Computed values

HSE06 on r2SCAN geometries run on underdense amorphous InGaZnO4 of density 5.24 g/cm³, O atom (neighbours Ga at 2.00 Å (which has 5 O), Ga at 2.02 Å (4 O), In at 2.25 Å (4 O), In at 2.27 Å (3 O); 3.01 Å from the defect) at an O vacancy holding one H (charge 0; as H on metal; the missing O was bonded to 2 In and 2 Zn; nearest metals In at 1.8 Å, In at 2.2 Å, Zn at 2.3 Å, Zn at 2.5 Å and Ga at 4.0 Å) (remark: a learned potential made the glass; this form is never the stable one in HSE06) finished: l = 0 component of the spin population in the atom's PAW augmentation sphere = 0.017 electrons, p-electron spin moment of the atom within its PAW sphere = 0.088 electrons
LAK on r2SCAN geometries run on a-InZnO (In:Zn = 5:1), In atom (neighbours O at 2.05, 2.21, 2.23, 2.23, 2.33 and 2.52 Å; nearest metal In at 3.11 Å; 6.82 Å from the defect) at an O vacancy holding one H (charge 0; as H on metal; the missing O was bonded to 3 In and 1 Zn; nearest metals Zn at 2.1 Å, In at 2.1 Å, In at 2.2 Å, In at 2.4 Å and In at 3.4 Å) (remark: a learned potential made the glass; it may ionize in a larger cell; this form is never the stable one in HSE06) finished: l = 0 component of the spin population in the atom's PAW augmentation sphere = 0.002 electrons, p-electron spin moment of the atom within its PAW sphere = 0.001 electrons, d contribution to the atomic spin moment inside the PAW sphere = 0.001 electrons
HSE06 on r2SCAN geometries run on amorphous 1:1:2 indium-gallium-zinc oxide, In atom (neighbours O at 2.07, 2.08, 2.14 and 2.15 Å; nearest metal In at 3.00 Å; 2.8 Å from the defect) at an O vacancy holding one H (charge 0; as H on metal; the missing O was bonded to 3 In and 1 Zn; nearest metals Zn at 1.9 Å, In at 2.2 Å, In at 2.8 Å, In at 3.4 Å and Zn at 3.8 Å) (remark: a learned potential made the glass; this form is never the stable one in HSE06) finished: l = 0 component of the spin population in the atom's PAW augmentation sphere = 0.011 electrons, p-electron spin moment of the atom within its PAW sphere = 0.022 electrons, d contribution to the atomic spin moment inside the PAW sphere = 0.010 electrons
r2SCAN run on a-InZnO (In:Zn = 1:2), O atom (neighbours Zn at 1.95 Å (which has 4 O), In at 2.04 Å (5 O), In at 2.05 Å (4 O); 5.42 Å from the defect) at an O vacancy holding one H (charge 0; as H on metal; the missing O was bonded to 1 In and 2 Zn; nearest metals Zn at 1.8 Å, Zn at 2.0 Å, In at 2.1 Å, In at 3.2 Å and Zn at 3.3 Å) (remark: a learned potential made the glass; it may ionize in a larger cell; this form is never the stable one in HSE06) finished: l = 0 component of the spin population in the atom's PAW augmentation sphere = 0.007 electrons, p-electron spin moment of the atom within its PAW sphere = 0.053 electrons